NiV2S4 [C2/m], (40-1) surface, ending in half a plane of NiS2 over V by r²SCAN → tensile surface stress τ averaged over in-plane directions 0.8 N/m
YMg2Pt [Cmcm, no. 63], (100) surface, outermost layer YMg2Pt, subsurface YMg2Pt by r²SCAN → tensile surface stress τ averaged over in-plane directions 0.8 N/m
Sr5CaAl2O8F2 [Fmm2, no. 42], holmium on the calcium site by r2SCAN with HSE06 band edges (remark: further charges may be stable) → zero-phonon transition energy for hole capture by the q = 0 defect 5.04 eV, structural relaxation energy after a defect of charge 0 captures a hole 1.07 eV, mean phonon energy ħω for hole capture at q = 0 57 meV, lower limit of the Huang-Rhys parameter for hole capture at q = 0 18.8, classical activation barrier to radiationless hole capture at a centre of charge 0 3.68 eV, vertical emission energy for radiative hole capture by the 0 state 3.97 eV
Rb4ThMo4O16 [C2/c, no. 15], native oxygen interstitial, in the growth that favours it most by r2SCAN with HSE06 band edges (remark: further charges may be stable) → defect formation energy at the valence band maximum (q = +2) 0.47 eV, defect formation energy at the valence band maximum (q = +1) 0.57 eV, defect formation energy at the valence band maximum (q = 0) 2.03 eV, defect formation energy at the valence band maximum (q = -1) 5.07 eV, defect formation energy at the valence band maximum (q = -2) 7.92 eV